Within DFT (PBEsol), a (010) slab of B27-TiB (4.6 Å film) is found to have an electron work function of 3.86 eV.